Simulation summary

Ti-site Cd (CdTi) in antiferrodistortive strontium titanate (net spin 1 μB at charge +1 and 0 μB at charge 0, in a metastable form at charge 0) was studied in HSE06 (remark: depends on the cell's size; may include a distortion of the host itself), where its mass-weighted lattice relaxation ΔQ between the +1 and 0 charge states equals 3.33 amu^½ Å and its maximum ionic displacement between the +1 and 0 charge states equals 0.41 Å.

Within HSE06, Sb on Si's site next to Te on Si's site in diamond cubic Si in Fd-3m (net spin 1 μB at charge +2 and 0 μB at charge +1) (remark: it has rearranged away from the named sites; the pair isn't bound at some charges) is found to have a mass-weighted lattice relaxation ΔQ between the +2 and +1 charge states of 12.97 amu^½ Å and a maximum ionic displacement between the +2 and +1 charge states of 0.90 Å.

Within HSE06, Ti on Si's site next to a vacancy of Si in 4H-SiC in P63mc (on the hexagonal site of Si and the quasi-cubic site of Si, net spin 2 μB at charge -2 and 1 μB at charge -3) is found to have a mass-weighted lattice relaxation ΔQ between the -2 and -3 charge states of 1.05 amu^½ Å and a maximum ionic displacement between the -2 and -3 charge states of 0.08 Å.

Al-site La (LaAl) in alpha-alumina (net spin 2 μB at charge +2 and 1 μB at charge +1) was studied in DD-r2SCAN, where its mass-weighted lattice relaxation ΔQ between the +2 and +1 charge states equals 2.26 amu^½ Å and its maximum ionic displacement between the +2 and +1 charge states equals 0.22 Å.

Cu on Zr's site in monoclinic ZrO2 in P21/c (net spin 2 μB at charge +1 and 1 μB at charge 0) was studied in HISS (remark: the same atoms are lower as another defect), where its mass-weighted lattice relaxation ΔQ between the +1 and 0 charge states equals 2.81 amu^½ Å and its maximum ionic displacement between the +1 and 0 charge states equals 0.19 Å.

C on O's site next to interstitial K in α-quartz SiO2 in P3221 (net spin 2 μB at charge +1 and 1 μB at charge 0, in a metastable form at charge 0) was studied in HSE06, where its mass-weighted lattice relaxation ΔQ between the +1 and 0 charge states equals 2.78 amu^½ Å and its maximum ionic displacement between the +1 and 0 charge states equals 0.21 Å.

The H-vacancy pair ($\mathrm{H_{i}}$–$\mathrm{v_{N}}$) in β-silicon nitride (on the N site with 3 Si neighbours at a mean 1.73 Å, net spin 1 μB at charge +1 and 0 μB at charge 0, in a metastable form at charge +1) was studied in HISS (remark: one charge is never the lowest (negative U)), where its mass-weighted lattice relaxation ΔQ between the +1 and 0 charge states equals 2.89 amu^½ Å and its maximum ionic displacement between the +1 and 0 charge states equals 0.36 Å.

Within HSE06, gallium on the silicon site near the interface of Si$_3$N$_4$ on polar-face Al$_{0.25}$Ga$_{0.75}$N (4.0 Å into the amorphous Si3N4 from interface 1, the metal face, (0001), of Al0.25Ga0.75N against Si3N4, at a site bonded to 4 N) (remark: one site in one model; a metastable level; its rebonding leaves an atom further out short of a bond; involves a charge at which the stack's own anions bond to each other; this method missed its lab check; includes rebonding) is found to have a 1D configuration coordinate offset ΔQ, charge states +1/0 of 10.7 amu^½ Å.

Within r2SCAN, Al-site Li (LiAl) in AlN (aluminum nitride) (net spin 1 μB at charge -1 and 0 μB at charge -2) is found to have a mass-weighted lattice relaxation ΔQ between the -1 and -2 charge states of 1.01 amu^½ Å and a maximum ionic displacement between the -1 and -2 charge states of 0.22 Å.

The N-B pair (NGe–BGe) in Ge (germanium) (net spin 0 μB at charge 0 and 1 μB at charge -1) was studied in HISS (remark: the pair isn't bound at some charges), where its mass-weighted lattice relaxation ΔQ between the 0 and -1 charge states equals 1.28 amu^½ Å and its maximum ionic displacement between the 0 and -1 charge states equals 0.10 Å.

Within HSE06, the vacancy-W pair (VHf–WHf) in monoclinic hafnium oxide (net spin 2 μB at charge +2 and 1 μB at charge +1) (remark: the same atoms are lower as another defect; the pair isn't bound at some charges) is found to have a mass-weighted lattice relaxation ΔQ between the +2 and +1 charge states of 3.80 amu^½ Å and a maximum ionic displacement between the +2 and +1 charge states of 0.29 Å.

Within HSE06, La-site Ti (TiLa) in hexagonal lanthanum oxide in #164 (net spin 0 μB at charge +1 and 1 μB at charge 0) is found to have a mass-weighted lattice relaxation ΔQ between the +1 and 0 charge states of 2.69 amu^½ Å and a maximum ionic displacement between the +1 and 0 charge states of 0.16 Å.

Within HISS, the vacancy-La pair (VO–LaZr) in ordered Hf$_{0.5}$Zr$_{0.5}$O$_2$ in #7 (on the O site with 1 Hf + 2 Zr neighbours at a mean 2.11 Å, net spin 0 μB at charge +1 and 1 μB at charge 0) is found to have a mass-weighted lattice relaxation ΔQ between the +1 and 0 charge states of 2.97 amu^½ Å and a maximum ionic displacement between the +1 and 0 charge states of 0.29 Å.

Within HSE06, the H-N pair ($\mathrm{H_{i}}$–$\mathrm{N_{O}}$) in beta-gallium oxide (on the O site with 3 Ga neighbours at a mean 1.87 Å, net spin 0 μB at charge +2 and 1 μB at charge +1, in a metastable form at charge +1) (remark: one charge is never the lowest (negative U); the pair isn't bound at some charges) is found to have a mass-weighted lattice relaxation ΔQ between the +2 and +1 charge states of 4.19 amu^½ Å and a maximum ionic displacement between the +2 and +1 charge states of 0.58 Å.

Within r2SCAN, the P-Ca pair (PN–CaGa) in GaN (gallium nitride) (net spin 0 μB at charge +1 and 1 μB at charge 0, in a metastable form at charge 0) is found to have a mass-weighted lattice relaxation ΔQ between the +1 and 0 charge states of 10.02 amu^½ Å and a maximum ionic displacement between the +1 and 0 charge states of 0.97 Å.

Within HSE06, Mg on Sn's site in rutile SnO2 in P42/mnm (net spin 1 μB at charge -1 and 0 μB at charge -2) is found to have a mass-weighted lattice relaxation ΔQ between the -1 and -2 charge states of 3.01 amu^½ Å and a maximum ionic displacement between the -1 and -2 charge states of 0.17 Å.

Within HSE06, nitrogen on the oxygen site near the interface of a-Al$_2$O$_3$ on a-InGa$_3$Zn$_2$O$_8$ (1.1 Å into the amorphous InGa3Zn2O8 from interface 1, at a site bonded to 2 Ga + 1 In) (remark: one site in one model; the glass itself may hold the carrier; includes a wider rearrangement of the stack; not converged with the cell's size; this method missed its lab check; includes rebonding) is found to have a 1D configuration coordinate offset ΔQ, charge states +2/-1 of 28.6 amu^½ Å.

Within HSE06, Ge-site Ag (AgGe) in rutile germanium dioxide in #136 (net spin 1 μB at charge 0 and 2 μB at charge -1) is found to have a mass-weighted lattice relaxation ΔQ between the 0 and -1 charge states of 1.10 amu^½ Å and a maximum ionic displacement between the 0 and -1 charge states of 0.09 Å.

Within DD-r2SCAN, Zn-site vanadium in ZnO (zinc oxide) (net spin 1 μB at charge +2 and 2 μB at charge +1) is found to have a mass-weighted lattice relaxation ΔQ between the +2 and +1 charge states of 1.69 amu^½ Å and a maximum ionic displacement between the +2 and +1 charge states of 0.12 Å.

Mg-site Tc (TcMg) in MgO (magnesium oxide) (net spin 3 μB at charge +2 and 2 μB at charge +1) was studied in HSE06, where its mass-weighted lattice relaxation ΔQ between the +2 and +1 charge states equals 1.05 amu^½ Å and its maximum ionic displacement between the +2 and +1 charge states equals 0.10 Å.

Within DD-r2SCAN, the vacancy-S pair (VAs–SAs) in GaAs (gallium arsenide) (net spin 1 μB at charge +1 and 0 μB at charge 0) (remark: one charge is never the lowest (negative U)) is found to have a mass-weighted lattice relaxation ΔQ between the +1 and 0 charge states of 10.60 amu^½ Å and a maximum ionic displacement between the +1 and 0 charge states of 0.87 Å.

O_i near the a-HfO$_2$/a-In$_3$GaZn$_2$O$_8$ interface (1.4 Å into the amorphous HfO2 from interface 2, bonded to 2 Hf + 1 O at charge 0, bonded to 2 Hf + 1 Zn at charge -2) was studied in HSE06 (remark: one site in one model; one charge is only metastable; the defect moves or rebonds away from this site; not converged with the cell's size; this method missed its lab check; includes rebonding), where its 1D configuration coordinate offset ΔQ, charge states 0/-1 equals 23.6 amu^½ Å.

Within r2SCAN, Ti-site Fe (FeTi) in rutile titanium dioxide (net spin 5 μB at charge -1 and 4 μB at charge -2) (remark: depends on the cell's size) is found to have a mass-weighted lattice relaxation ΔQ between the -1 and -2 charge states of 1.22 amu^½ Å and a maximum ionic displacement between the -1 and -2 charge states of 0.07 Å.

Substitutional Na (NaC) in diamond (carbon) (net spin 2 μB at charge -1 and 1 μB at charge -2) was studied in HISS (remark: the spin is unsure), where its mass-weighted lattice relaxation ΔQ between the -1 and -2 charge states equals 0.98 amu^½ Å and its maximum ionic displacement between the -1 and -2 charge states equals 0.17 Å.